Calculations on SrAg2GeS4 (space group I222, orthorhombic) with HSE06 yield a volume of 23 Å³/atom.

Calculations on ZrPd2Al5 (space group I4/mmm, tetragonal) with EAM (force field) (remark: doubtful: it relaxed to a cell whose proportions differ from the given one's by over 8%) yield a volume of 17 Å³/atom.

With r2SCAN, we obtain for BeNa2SiSe4 (space group I-4, tetragonal) a volume of 24 Å³/atom.

Calculations on Ca2LaInSe3S (space group Pm, monoclinic) with MS1 yield a volume of 28 Å³/atom.

With PBEsol, we obtain for Zr2RuOsFe2Sn2 (space group P-42m, tetragonal) a volume of 16 Å³/atom.

Calculations on In4BiSb3 (space group P-43m) with MACE-MPA-0 (machine-learned potential) yield a volume of 37 Å³/atom.

Calculations on HfNbZr2Ti4As4 (space group Amm2, orthorhombic) with PET-MAD-S 1.6 (machine-learned potential) yield a volume of 17 Å³/atom.

With PBEsol, we obtain for Ga4Al2PSb5 (space group R3, rhombohedral) a volume of 27 Å³/atom.